We ran MACE-MPA-0+D3(BJ) (machine-learned potential) on a neutral Al-on-In antisite in Zn$_{2}$In$_{3}$AlO$_{8}$ (space group R$\bar{3}$m) (28-atom cell, chemical potentials of the pure elements) and found that its defect formation energy is -3.45 eV. We ran SevenNet-0 (machine-learned potential) on FeCu2Pt2Pd4 (space group Imm2) and found that its Voigt–Reuss–Hill shear modulus is 37.83 GPa, its VRH-averaged elastic modulus E is 104.3 GPa, its highest Γ-point phonon frequency of the simulation cell is 194.2 cm⁻¹, its mixing energy relative to FePt$_{4}$Pd$_{4}$ and FeCu$_{4}$Pd$_{4}$ in the I4/mmm structure is -30.20 meV per atom, its isotropic Poisson ratio (VRH) is 0.379 and its v$_{L}$ (polycrystal) is 3.887 km/s. We ran r2SCAN on a Ta$_{3}$As(110) slab (space group I$\bar{4}$) (t$_{film}$ = 14.5 Å) and found that its electronic density of states near the Fermi level (within about 0.2 eV) is 0.645 states/eV per atom. When TiNbGe2Si2 (space group C2) is calculated with MACE-MPA-0 (machine-learned potential), the B$_{0}$ is 173 GPa. When a LaCoC(010) slab (space group P2$_{1}$/c) (t$_{film}$ = 9.3 Å) is calculated with PBEsol, the electronic density of states near the Fermi level (within about 0.2 eV) is 0.546 states/eV per atom. We ran LDA on a Mg$_{2}$CdZn$_{2}$Se$_{5}$(100) slab (space group Imm2) (t$_{film}$ = 8.2 Å) and found that its valence band maximum below the vacuum level is 6.13 eV. When VMo2CrO6 (space group R3) is calculated with PBEsol+U (remark: doubtful), the largest local magnetic moment (spin contribution) is 2.630 Bohr magnetons. We ran rVV10 on a neutral S vacancy (site 3 of 3) in Hf4S3Se3Te2 (space group P1) (24-atom cell, from the pure elements) (remark: doubtful: it relaxed to a cell whose proportions differ from the given one's by over 8%) and found that its defect formation energy is 4.40 eV.